Task: estimate the RPBE result for PtIn in C2/m (remark: −0.84 eV on another face).
Answer: adsorption energy of H less that of CH3 by RPBE -1.06 eV